amorphous mixed oxide of indium, gallium and zinc in the atomic proportions 10:1:1, O atom (bonded to 3 In; 3.21 Å from the defect) at interstitial H (charge -1; as a hydroxyl; nearest metals Ga at 2.4 Å, In at 2.8 Å, In at 3.0 Å, In at 3.1 Å and In at 3.1 Å)
functional: r²SCAN
remark: such values missed their lab check; a learned potential made the glass; metals trap two of the electrons, and in HSE06 such forms are almost never as stable as charge +1; includes a lasting rearrangement of the glass
¹⁷O quadrupole coupling C_Q (eQV_zz/h): 4.99 MHz
asymmetry ηQ of the quadrupole coupling tensor: 0.38

Al6 cluster on Ir(111), unreacted with the surface
functional: GGA-PBEsol
remark: the same calculation in r2SCAN+rVV10 missed its lab check
energy of the heaped or upright form less the flat-lying form: 1.89 eV

amorphous In-Ga-Zn oxide (In:Ga:Zn = 1:1:2), Zn atom (bonded to 4 O at 1.91 to 2.02 Å), defect-free, quenched sample 1
functional: r2SCAN with semicore states
remark: such values missed their lab check; a learned potential made the glass; the sign means little, as η is near 1
⁶⁷Zn NMR quadrupolar coupling parameter C_Q: -23.3 MHz

non-crystalline InGaZnO₄, Ga atom (neighbours O at 1.79, 1.85 and 1.86 Å; H at 1.61 Å; nearest metal Zn at 2.97 Å; 1.61 Å from the defect) at an O vacancy holding one H (charge +1; as H on metal; the missing O was bonded to 2 Ga and 1 Zn; nearest metals Ga at 1.8 Å, Zn at 2.0 Å, Ga at 2.8 Å, In at 2.9 Å and In at 3.4 Å)
functional: r²SCAN
remark: such values missed their lab check; a learned potential made the glass; includes a lasting rearrangement of the glass
C_Q(⁷¹Ga): -13.2 MHz
asymmetry ηQ of the quadrupole coupling tensor: 0.07

*CH₃CHCH₂ → *CH₃CHCH + *H on theta-CuAl₂(001) (Al-terminated)
functional: r2SCAN+rVV10//rev-vdW-DF2
remark: not checked against measurements
ΔE_rxn (species adsorbed separately): 0.20 eV

elementary step SiF* + H* → HF* + Si* on Mo₃Si(110) with Si termination
functional: r2SCAN+rVV10//rev-vdW-DF2
remark: not checked against measurements
ΔE_rxn (species adsorbed separately): 1.06 eV

the reaction CH2CHCCH* → CHCHCCH* + H* on Ru(10-11)
functional: rev-vdW-DF2
remark: this method missed its lab check
energy barrier for the surface reaction from the adsorbed initial state: 0.29 eV
ETS relative to the gas-phase reactant: -3.95 eV

SiC (P63mc), Zr on Si's site at the single Shockley stacking fault (3,1) on (0001), 4H polytype, Zhdanov numbers counted towards the Si face, charge 0
functional: PBEsol on rescaled r2SCAN geometries (VASP)
remark: not checked against measurements
segregation energy at the site closest to the fault plane (relative to the bulk cubic site, negative if bound): 0.190 eV
ΔE_seg (most stable site near the fault vs. bulk cubic site, < 0 if bound): 0.001 eV

bare TiN(100), reaction HfCp2Cl2 → C10H9Cl2Hf* + H* (by C-H scission, with the H going to the surface's N; HfCp2Cl2 = dichlorobis(cyclopentadienyl)hafnium), 1.16 nm² cell
functional: optB88-vdW//r2SCAN+rVV10
remark: r2SCAN+rVV10 missed its lab check on barriers
ΔE‡ (from the adsorbed state): 0.89 eV
ETS − E(separated reactants): -0.35 eV

one Rh adatom on the clean monoclinic HfO₂(1̄11) surface, unreacted with the surface
functional: r2SCAN+rVV10
remark: this method missed its lab check; rests on an intact structure that is metastable against reacting with the surface
adsorption energy relative to the isolated gas-phase atom (positive = exothermic): 2.69 eV

SiH₂F_ad → SiHF_ad + H_ad on RhSi(011) (MnP-type, Si-terminated, axes b < a < c)
functional: harmonic transition-state theory on optB88-vdW//rev-vdW-DF2
remark: the same calculation in rev-vdW-DF2 missed its lab check on barriers; the saddle is mainly another motion than the bond's breaking
log₁₀ of the forward rate constant kf (s⁻¹) at 200 °C: 11.3
log₁₀ of the forward rate constant kf (s⁻¹) at 300 °C: 11.6
log₁₀ of the forward rate constant kf (s⁻¹) at 400 °C: 11.8
log10 of the reverse rate coefficient in s⁻¹ per surface site at 300 °C, for unit coverages of the reacting species: 9.5

MoF₄_ads → MoF₃_ads + F_ads on silicon-terminated tetragonal MoSi₂(112)
functional: harmonic transition-state theory on RPBE//rev-vdW-DF2
remark: the saddle is mainly another motion than the bond's breaking
log₁₀ of the forward rate constant kf (s⁻¹) at 200 °C: 9.8
log₁₀ of the forward rate constant kf (s⁻¹) at 300 °C: 10.3
log₁₀ of the forward rate constant kf (s⁻¹) at 400 °C: 10.6
log10 of the reverse rate coefficient in s⁻¹ per surface site at 300 °C, for unit coverages of the reacting species: 2.0

gas-phase reaction Sr(NEtMe)2 → Sr(NEtMe) + NEtMe
functional: a collision-limit estimate on ωB97M-V//PBE0-D3(BJ)
remark: not checked against measurements
maximum possible log10 k∞ at 200 °C, k∞ in s⁻¹: -9.0
maximum possible log10 k∞ at 300 °C, k∞ in s⁻¹: -3.9
maximum possible log10 k∞ at 400 °C, k∞ in s⁻¹: -0.4

gaseous n-C6H14⁺, doublet, cation of: hexane
functional: ωB97X-D3(BJ)
Hirshfeld group charge of each CH₃: 0.17 e
least positive Hirshfeld partial charge among the CH₂ groups: 0.15 e
most positive Hirshfeld charge on a single CH₂ group: 0.18 e
Hirshfeld spin population ρs of each CH₃ group: 0.13
minimum Hirshfeld spin population on a single CH₂ group: 0.17
highest Hirshfeld spin population on one CH₂ group: 0.21

gas-phase dissociative electron attachment e⁻ + Ru(MeCp)(NH2) → Ru(NH2)⁻ + MeCp
functional: r2SCAN-D4//ωB97X-D3(BJ)
remark: not checked against measurements; a ground state's spin is unsure
thermochemical threshold Eth(0 K): 3.56 eV

interstitial B at the coincidence interface of Al3Sc(111) with N-terminated TiN(111), one solute atom per 0.87 nm², matched at 1:4 surface cells, rotated by 0°, TiN strained by -3.4% and -3.4%
functional: r²SCAN
remark: not checked against measurements; an idealized interface, with no sites tried inside the TiN; the conductor would break within itself first
E_seg,FS (interstitial site in bulk Al₃Sc, solute on the TiN fracture surface, negative if favourable): -4.08 eV